DFT results

* Mg4AgGa5 (P4/mmm), (110) surface, 6.3 Å film: DFT-PBEsol work function φ 3.97 eV